Calculated properties

C on Si's site next to a vacancy of Si in alpha-quartz SiO2 (P3221) (charge -3, spin 1/2, about C1 symmetry, nucleus: O with 1 Si at 1.58 Å, 2.26 Å from the atom with the most spin) was studied in r2SCAN on HSE06 geometries (remark: HSE06, which gave the structure, may spread the hole too far), where its quadrupole coupling eQVzz/h of ¹⁷O equals -5.64 MHz and its net spin on the atom (in its Voronoi cell) equals 0.363 electrons.